Simulation summary

Calculations on PdNiSn8 (#21) with MACE-MPA-0 (machine-learned potential) yield a lowest optical phonon at the zone centre (negative if imaginary) of 41.35 cm⁻¹.
With GGA-PBE, we obtain for Ba2PbHf3O9 (P4/mmm) (+1.5% biaxial strain in the (110) plane) a volume of 15.0 Å³/atom.
With GGA-PBEsol, we obtain for ordered HgS0.25Se0.5Te0.25 (#156) a volume of 29.3 Å³/atom.
With GGA-PBE, we obtain for Sn3PbSi (#160) a density of states within about 0.2 eV of the Fermi level of 0.166 states/eV per atom.
With optB88-vdW, we obtain for a two-dimensional crystal of ordered WSe1.5S0.5 an electron effective mass of 0.37 m_e.
Calculations on BaAl2TiO6 (P4/mmm) (on the lattice of BaAl2HfO6) with HSE06 yield a theoretical band gap of 1.27 eV.
Calculations on Cu2AgAl (Fm-3m) with EAM (force field) yield a volume of 14.5 Å³/atom.
Calculations on AgGaO2 (P4/mmm) with r²SCAN+rVV10 yield a density of states within about 0.2 eV of the Fermi level of 0.404 states/eV per atom and a mean Fermi velocity of 1.513 10⁵ m/s.
Calculations on PtNi5 (Cmmm) (no spin) with TPSS (remark: doubtful: it includes the strain energy of another functional's geometry) yield an energy relative to the ferromagnetic start of 54.89 meV per Ni atom.
In the lab, InAs (F-43m) shows a density of 5.66 g/cm³ (300 K). Calculations on rock-salt indium(III) arsenide (#225) with r²SCAN yield a density of 6.851 g/cm³, a mean distance to the nearest neighbour of 2.844 Å, a lattice constant a of 5.687 Å and a mean distance from the As site to its 6 nearest neighbours of 2.844 Å.
Calculations on BiScN2 (C2/m) with revPBE yield a formation energy of -0.32 eV/atom.
With r²SCAN, we obtain for Co3Pt2Ni2 (#139) a volume of 12.2 Å³/atom.